Relaxed structures from a DFT study of interstitial Ga at the 30° Shockley partial in Si (Fd-3m)

They can include metastable forms and reference structures, such as a clean host or a free molecule. Learned potentials proposed many of the starting structures, and made any amorphous part.

The defect in the perfect supercell (GaSi576), relaxed in r2SCAN:
577
Lattice="20.0042 -18.8602 0 20.0042 18.8602 0 0 0 15.3993" pbc="T T T"
Si 20.005 -16.5 0
Si 22.228 -15.717 0.001
Si 15.561 -13.35 0
Si 22.226 -13.359 0.001
Si 17.785 -12.569 0
Si 24.449 -12.576 0.003
Si 11.115 -10.211 -0.001
Si 17.783 -10.212 0.001
Si 24.438 -10.217 0.005
Si 13.338 -9.427 0
Si 20.005 -9.428 0.001
Si 26.657 -9.43 0.011
Si 13.338 -7.071 0
Si 20.006 -7.072 0.001
Si 26.663 -7.07 0.001
Si 8.892 -6.286 -0.001
Si 15.561 -6.287 0.001
Si 22.227 -6.285 0.001
Si 28.886 -6.281 0.018
Si 8.891 -3.929 0
Si 15.561 -3.93 0.001
Si 22.228 -3.928 0
Si 4.445 -3.144 -0.001
Si 11.115 -3.146 0.001
Si 17.784 -3.146 0.001
Si 24.45 -3.14 -0.001
Si 31.092 -3.069 0.037
Si 4.445 -0.788 -0.001
Si 11.115 -0.789 0.001
Si 17.785 -0.789 0
Si 24.45 -0.783 -0.001
Si 31.105 -0.726 0.018
Si 0.003 0.002 -0.001
Si 6.668 -0.005 0.001
Si 13.338 -0.007 0.002
Si 20.006 -0.002 0
Si 26.671 0.006 -0.001
Si 33.343 0.02 0.002
Si 13.339 2.349 0.002
Si 6.665 2.352 0.001
Si 20.006 2.356 -0.001
Si 33.342 2.375 0.001
Si 8.89 3.133 0.002
Si 15.563 3.131 0.002
Si 22.228 3.144 -0.002
Si 28.892 3.156 0
Si 35.567 3.154 0
Si 8.883 5.489 0.004
Si 15.566 5.487 0.005
Si 28.894 5.511 -0.002
Si 11.112 6.254 0.008
Si 17.785 6.281 0
Si 31.118 6.293 -0.001
Si 11.1 8.61 0.022
Si 17.787 8.638 0.001
Si 13.363 9.373 0.045
Si 13.365 11.769 0.047
Si 26.673 11.79 -0.001
Si 18.894 -15.714 1.925
Si 18.893 -13.357 1.925
Si 25.559 -13.363 1.927
Si 14.449 -12.567 1.925
Si 21.116 -12.573 1.926
Si 14.449 -10.211 1.925
Si 21.111 -10.216 1.928
Si 27.776 -10.224 1.927
Si 10.003 -9.427 1.924
Si 16.672 -9.428 1.926
Si 23.332 -9.43 1.93
Si 10.003 -7.07 1.924
Si 16.672 -7.071 1.926
Si 23.335 -7.072 1.926
Si 30.001 -7.081 1.932
Si 12.226 -6.286 1.925
Si 18.895 -6.288 1.926
Si 25.557 -6.284 1.928
Si 32.215 -6.283 1.935
Si 5.556 -3.928 1.924
Si 12.226 -3.93 1.926
Si 18.895 -3.931 1.925
Si 25.56 -3.926 1.924
Si 32.231 -3.92 1.919
Si 7.78 -3.145 1.925
Si 14.45 -3.147 1.926
Si 21.117 -3.144 1.925
Si 27.782 -3.139 1.924
Si 34.453 -3.136 1.923
Si 1.113 -0.785 1.924
Si 7.78 -0.788 1.926
Si 14.45 -0.791 1.926
Si 21.117 -0.786 1.924
Si 27.783 -0.778 1.923
Si 34.453 -0.777 1.923
Si 3.335 -0.001 1.925
Si 10.003 -0.005 1.926
Si 16.674 -0.007 1.926
Si 23.339 0.001 1.924
Si 29.995 0.035 1.94
Si 36.676 0.005 1.923
Si 16.675 2.349 1.927
Si 3.334 2.356 1.926
Si 10.003 2.351 1.927
Si 23.34 2.359 1.923
Si 30.001 2.385 1.932
Si 36.675 2.363 1.924
Si 5.557 3.14 1.926
Si 12.228 3.13 1.929
Si 18.895 3.14 1.925
Si 25.561 3.147 1.923
Si 32.229 3.155 1.926
Si 12.23 5.485 1.934
Si 18.897 5.497 1.925
Si 25.562 5.505 1.923
Si 32.23 5.511 1.925
Si 7.777 6.28 1.928
Si 14.458 6.253 1.938
Si 21.118 6.286 1.923
Si 27.783 6.294 1.924
Si 21.119 8.644 1.923
Si 27.784 8.65 1.923
Si 9.993 9.422 1.937
Si 16.686 9.428 1.928
Si 23.34 9.432 1.922
Si 16.676 11.787 1.925
Si 23.339 11.789 1.923
Si 18.897 12.575 1.923
Si 25.561 12.576 1.923
Si 18.893 14.933 1.922
Si 21.116 15.718 1.923
Si 14.484 8.602 1.977
Si 20.005 -16.501 3.849
Si 15.559 -13.355 3.85
Si 11.114 -10.21 3.849
Si 13.337 -9.427 3.85
Si 8.892 -6.285 3.849
Si 8.892 -3.929 3.85
Si 22.228 -3.929 3.85
Si 28.895 -3.926 3.847
Si 35.564 -3.926 3.847
Si 4.446 -3.143 3.849
Si 17.784 -3.148 3.85
Si 24.449 -3.141 3.85
Si 31.116 -3.138 3.846
Si 4.446 -0.786 3.85
Si 17.786 -0.793 3.849
Si 24.449 -0.783 3.849
Si 31.117 -0.777 3.847
Si 37.787 -0.783 3.848
Si 0.001 0.001 3.848
Si 20.006 -0.002 3.849
Si 26.67 0.005 3.849
Si 33.34 0.007 3.848
Si 20.007 2.355 3.849
Si 26.671 2.363 3.849
Si 33.34 2.364 3.849
Si 22.228 3.144 3.848
Si 35.564 3.148 3.849
Si 22.229 5.501 3.847
Si 17.786 6.283 3.85
Si 24.45 6.29 3.847
Si 31.117 6.294 3.85
Si 24.453 8.647 3.846
Si 20.013 9.43 3.849
Si 26.673 9.436 3.847
Si 13.339 11.787 3.849
Si 20.008 11.788 3.848
Si 26.673 11.792 3.848
Si 15.56 12.576 3.846
Si 22.23 12.575 3.848
Si 22.227 14.932 3.848
Si 17.782 15.72 3.847
Si 22.227 -15.717 3.85
Si 22.227 -13.36 3.851
Si 17.782 -12.572 3.85
Si 24.449 -12.575 3.851
Si 17.781 -10.215 3.851
Si 24.447 -10.217 3.851
Si 20.002 -9.43 3.852
Si 26.669 -9.431 3.852
Si 13.338 -7.071 3.85
Si 20.004 -7.073 3.851
Si 26.669 -7.073 3.85
Si 15.56 -6.287 3.851
Si 22.226 -6.286 3.851
Si 28.89 -6.284 3.852
Si 15.562 -3.931 3.851
Si 11.115 -3.146 3.851
Si 11.116 -0.789 3.851
Si 6.669 -0.002 3.85
Si 13.339 -0.008 3.852
Si 13.34 2.348 3.853
Si 6.669 2.355 3.851
Si 8.892 3.139 3.851
Si 15.565 3.127 3.855
Si 28.89 3.16 3.855
Si 8.892 5.496 3.852
Si 15.569 5.481 3.86
Si 28.893 5.515 3.852
Si 11.115 6.279 3.853
Si 11.117 8.636 3.853
Si 17.793 8.642 3.852
Si 13.336 9.428 3.856
Si 18.894 -15.715 5.774
Si 18.893 -13.358 5.775
Si 25.561 -13.361 5.775
Si 14.448 -12.57 5.774
Si 21.116 -12.573 5.775
Si 14.447 -10.213 5.775
Si 21.115 -10.216 5.775
Si 27.783 -10.219 5.774
Si 10.003 -9.425 5.774
Si 16.669 -9.429 5.775
Si 23.337 -9.43 5.775
Si 10.003 -7.069 5.774
Si 16.671 -7.072 5.776
Si 23.337 -7.073 5.775
Si 30.007 -7.074 5.772
Si 12.226 -6.286 5.775
Si 18.894 -6.288 5.776
Si 25.558 -6.285 5.774
Si 32.227 -6.282 5.77
Si 5.557 -3.928 5.774
Si 12.226 -3.93 5.775
Si 18.895 -3.931 5.776
Si 25.561 -3.928 5.773
Si 32.229 -3.924 5.771
Si 7.78 -3.144 5.775
Si 14.45 -3.148 5.776
Si 21.117 -3.144 5.775
Si 27.783 -3.139 5.772
Si 34.451 -3.139 5.77
Si 1.112 -0.785 5.773
Si 7.781 -0.787 5.775
Si 14.451 -0.792 5.776
Si 21.117 -0.787 5.774
Si 27.783 -0.782 5.772
Si 34.452 -0.78 5.771
Si 3.335 0 5.774
Si 10.004 -0.003 5.775
Si 16.676 -0.013 5.775
Si 23.338 0.002 5.773
Si 30.005 0.006 5.772
Si 36.675 0.004 5.772
Si 16.679 2.341 5.775
Si 3.334 2.357 5.775
Si 10.004 2.353 5.775
Si 23.338 2.359 5.773
Si 30.006 2.365 5.773
Si 36.675 2.361 5.773
Si 5.557 3.142 5.775
Si 12.227 3.136 5.776
Si 18.897 3.139 5.774
Si 25.559 3.147 5.773
Si 32.228 3.15 5.773
Si 12.228 5.493 5.775
Si 18.899 5.497 5.773
Si 25.561 5.505 5.772
Si 32.229 5.507 5.774
Si 7.78 6.284 5.775
Si 14.45 6.28 5.774
Si 21.12 6.286 5.772
Si 27.78 6.3 5.773
Si 14.453 8.639 5.771
Si 21.125 8.644 5.771
Si 27.783 8.654 5.773
Si 10 9.428 5.774
Si 16.674 9.43 5.771
Si 23.344 9.432 5.772
Si 16.672 11.788 5.77
Si 23.342 11.789 5.772
Si 18.895 12.575 5.771
Si 25.563 12.576 5.773
Si 18.893 14.933 5.771
Si 21.116 15.718 5.772
Si 20.005 -16.501 7.699
Si 22.228 -15.717 7.699
Si 15.559 -13.355 7.699
Si 22.227 -13.36 7.7
Si 17.782 -12.571 7.699
Si 24.449 -12.575 7.7
Si 11.114 -10.21 7.698
Si 17.781 -10.215 7.699
Si 24.447 -10.217 7.7
Si 13.337 -9.427 7.699
Si 20.002 -9.43 7.699
Si 26.669 -9.43 7.697
Si 13.338 -7.071 7.7
Si 20.005 -7.073 7.7
Si 26.669 -7.073 7.698
Si 8.892 -6.285 7.699
Si 15.56 -6.287 7.701
Si 22.226 -6.285 7.7
Si 28.89 -6.283 7.692
Si 8.892 -3.929 7.7
Si 15.561 -3.931 7.701
Si 22.228 -3.928 7.699
Si 28.895 -3.925 7.696
Si 35.564 -3.926 7.694
Si 4.446 -3.143 7.698
Si 11.115 -3.145 7.7
Si 17.784 -3.148 7.701
Si 24.45 -3.141 7.697
Si 31.116 -3.137 7.696
Si 4.447 -0.786 7.699
Si 11.116 -0.789 7.7
Si 17.786 -0.792 7.701
Si 24.449 -0.783 7.697
Si 31.117 -0.777 7.696
Si 37.787 -0.783 7.697
Si 0.002 0.001 7.698
Si 6.669 -0.002 7.7
Si 13.339 -0.007 7.7
Si 20.006 -0.002 7.699
Si 26.67 0.005 7.696
Si 33.34 0.007 7.695
Si 13.34 2.349 7.698
Si 6.669 2.355 7.7
Si 20.007 2.355 7.699
Si 26.671 2.363 7.697
Si 33.341 2.365 7.697
Si 8.892 3.139 7.7
Si 15.565 3.127 7.695
Si 22.228 3.144 7.698
Si 35.564 3.148 7.698
Si 28.89 3.16 7.691
Si 8.891 5.496 7.699
Si 15.569 5.481 7.688
Si 22.229 5.501 7.698
Si 28.893 5.514 7.694
Si 11.114 6.279 7.698
Si 17.786 6.283 7.697
Si 24.45 6.29 7.698
Si 31.117 6.294 7.697
Si 11.116 8.636 7.694
Si 17.794 8.642 7.69
Si 24.453 8.647 7.698
Si 13.336 9.428 7.686
Si 20.014 9.43 7.693
Si 26.673 9.436 7.699
Si 13.339 11.788 7.691
Si 20.009 11.788 7.693
Si 26.673 11.792 7.699
Si 15.56 12.577 7.694
Si 22.23 12.575 7.696
Si 22.228 14.932 7.697
Si 17.783 15.72 7.696
Si 18.894 -15.714 9.623
Si 18.893 -13.357 9.624
Si 25.559 -13.363 9.624
Si 14.449 -12.567 9.623
Si 21.116 -12.573 9.624
Si 14.449 -10.211 9.624
Si 21.112 -10.216 9.623
Si 27.776 -10.223 9.622
Si 10.003 -9.426 9.624
Si 16.672 -9.428 9.625
Si 23.332 -9.43 9.621
Si 10.003 -7.07 9.624
Si 16.672 -7.071 9.626
Si 23.336 -7.072 9.624
Si 30.002 -7.08 9.612
Si 12.226 -6.286 9.625
Si 18.895 -6.287 9.626
Si 25.558 -6.284 9.621
Si 32.216 -6.283 9.606
Si 5.557 -3.928 9.624
Si 12.226 -3.93 9.625
Si 18.896 -3.931 9.626
Si 25.561 -3.926 9.623
Si 32.232 -3.919 9.622
Si 7.78 -3.145 9.624
Si 14.45 -3.146 9.625
Si 21.117 -3.143 9.624
Si 27.783 -3.138 9.62
Si 34.453 -3.135 9.618
Si 1.113 -0.785 9.622
Si 7.78 -0.788 9.624
Si 14.45 -0.79 9.625
Si 21.118 -0.786 9.624
Si 27.783 -0.778 9.621
Si 34.453 -0.777 9.62
Si 3.335 0 9.623
Si 10.003 -0.005 9.625
Si 16.673 -0.006 9.625
Si 23.339 0.002 9.623
Si 29.995 0.035 9.604
Si 36.676 0.005 9.621
Si 16.675 2.35 9.623
Si 3.334 2.357 9.624
Si 10.003 2.352 9.624
Si 23.34 2.359 9.623
Si 30.001 2.385 9.614
Si 36.675 2.363 9.623
Si 5.557 3.14 9.624
Si 12.227 3.132 9.624
Si 18.895 3.14 9.623
Si 25.561 3.147 9.622
Si 32.229 3.156 9.62
Si 12.229 5.488 9.617
Si 18.897 5.497 9.622
Si 25.561 5.505 9.622
Si 32.23 5.511 9.622
Si 7.777 6.281 9.623
Si 14.457 6.254 9.611
Si 21.118 6.286 9.622
Si 27.783 6.294 9.622
Si 14.487 8.602 9.563
Si 21.119 8.644 9.621
Si 27.784 8.65 9.623
Si 9.993 9.424 9.61
Si 16.689 9.429 9.614
Si 23.34 9.432 9.622
Si 16.678 11.787 9.613
Si 23.34 11.789 9.621
Si 18.899 12.575 9.618
Si 25.561 12.576 9.623
Si 18.894 14.933 9.621
Si 21.116 15.718 9.622
Si 20.005 -16.5 11.548
Si 22.228 -15.717 11.549
Si 15.561 -13.35 11.548
Si 22.226 -13.359 11.549
Si 17.785 -12.569 11.549
Si 24.449 -12.576 11.548
Si 11.115 -10.211 11.549
Si 17.783 -10.212 11.55
Si 24.438 -10.217 11.546
Si 13.338 -9.427 11.549
Si 20.005 -9.428 11.55
Si 26.657 -9.429 11.538
Si 13.338 -7.071 11.55
Si 26.665 -7.07 11.548
Si 8.892 -6.286 11.549
Si 22.228 -6.285 11.549
Si 28.887 -6.28 11.526
Si 8.892 -3.929 11.549
Si 22.228 -3.928 11.549
Si 28.894 -3.917 11.549
Si 35.56 -3.919 11.544
Si 4.445 -3.144 11.548
Si 24.45 -3.14 11.547
Si 31.094 -3.071 11.506
Si 4.445 -0.787 11.549
Si 11.115 -0.789 11.55
Si 17.785 -0.789 11.55
Si 24.45 -0.783 11.548
Si 37.788 -0.78 11.546
Si 31.106 -0.727 11.526
Si 0.003 0.001 11.547
Si 6.668 -0.004 11.549
Si 20.006 -0.001 11.549
Si 26.671 0.006 11.546
Si 33.343 0.02 11.541
Si 6.666 2.352 11.55
Si 13.339 2.35 11.549
Si 20.006 2.356 11.548
Si 26.672 2.364 11.547
Si 33.342 2.375 11.545
Si 8.89 3.133 11.55
Si 15.563 3.132 11.549
Si 22.228 3.144 11.548
Si 28.892 3.156 11.546
Si 35.567 3.155 11.547
Si 8.884 5.489 11.547
Si 15.566 5.488 11.543
Si 22.228 5.501 11.547
Si 28.894 5.511 11.547
Si 11.113 6.256 11.547
Si 17.785 6.281 11.547
Si 24.45 6.289 11.547
Si 31.118 6.293 11.548
Si 11.1 8.614 11.526
Si 17.787 8.638 11.542
Si 24.451 8.646 11.547
Si 13.366 9.37 11.495
Si 20.008 9.429 11.545
Si 26.673 9.434 11.548
Si 13.369 11.766 11.489
Si 20.007 11.787 11.544
Si 26.673 11.79 11.548
Si 15.581 12.577 11.546
Si 22.229 12.574 11.546
Si 22.227 14.931 11.547
Si 17.782 15.72 11.546
Si 20.006 -7.072 11.55
Si 15.561 -6.287 11.55
Si 15.561 -3.93 11.55
Si 11.115 -3.146 11.55
Si 17.784 -3.146 11.55
Si 13.338 -0.006 11.55
Si 18.903 -15.703 13.474
Si 25.548 -13.375 13.475
Si 18.899 -13.349 13.474
Si 14.449 -12.568 13.474
Si 21.121 -12.568 13.475
Si 27.708 -10.257 13.474
Si 14.449 -10.211 13.474
Si 21.117 -10.212 13.475
Si 10.003 -9.426 13.473
Si 16.672 -9.428 13.475
Si 23.338 -9.427 13.475
Si 10.003 -7.07 13.474
Si 16.672 -7.071 13.475
Si 23.338 -7.071 13.475
Si 29.943 -7.09 13.472
Si 12.226 -6.286 13.475
Si 18.895 -6.287 13.475
Si 25.559 -6.282 13.473
Ga 32.244 -5.944 13.47
Si 5.556 -3.929 13.473
Si 12.226 -3.93 13.475
Si 18.895 -3.93 13.475
Si 25.56 -3.925 13.473
Si 32.227 -3.63 13.472
Si 7.779 -3.145 13.474
Si 14.45 -3.146 13.475
Si 21.117 -3.143 13.474
Si 27.78 -3.134 13.471
Si 34.496 -3.072 13.469
Si 1.11 -0.788 13.473
Si 7.779 -0.788 13.475
Si 14.45 -0.79 13.475
Si 21.117 -0.786 13.474
Si 27.783 -0.776 13.472
Si 34.476 -0.728 13.471
Si 3.332 -0.005 13.474
Si 10.003 -0.005 13.475
Si 16.673 -0.006 13.475
Si 23.339 0.002 13.473
Si 30.001 0.021 13.471
Si 36.696 0.033 13.472
Si 3.329 2.351 13.474
Si 10.002 2.351 13.475
Si 16.674 2.35 13.475
Si 23.339 2.359 13.473
Si 30.004 2.375 13.472
Si 36.686 2.383 13.473
Si 5.551 3.131 13.475
Si 12.226 3.13 13.476
Si 18.895 3.14 13.474
Si 25.561 3.147 13.472
Si 32.229 3.153 13.473
Si 12.226 5.485 13.476
Si 18.896 5.497 13.473
Si 25.561 5.505 13.472
Si 32.23 5.509 13.473
Si 7.766 6.255 13.475
Si 14.454 6.256 13.475
Si 21.117 6.286 13.472
Si 27.782 6.294 13.473
Si 14.472 8.611 13.472
Si 21.118 8.644 13.471
Si 27.784 8.65 13.473
Si 9.938 9.366 13.475
Si 16.684 9.421 13.471
Si 23.34 9.431 13.472
Si 12.202 10.58 13.463
Si 16.681 11.779 13.469
Si 23.339 11.788 13.472
Si 18.899 12.574 13.47
Si 25.561 12.575 13.473
Si 18.891 14.931 13.471
Si 21.114 15.716 13.472
Si 28.893 -3.917 15.394
Si 35.559 -3.919 15.396
Si 37.788 -0.78 15.397
Si 26.672 2.364 15.398
Si 22.228 5.501 15.397
Si 24.45 6.289 15.397
Si 24.451 8.646 15.397
Si 20.008 9.429 15.396
Si 26.673 9.434 15.397
Si 20.006 11.787 15.397
Si 15.58 12.577 15.39
Si 22.229 12.574 15.397
Si 22.226 14.931 15.397
Si 17.782 15.72 15.396
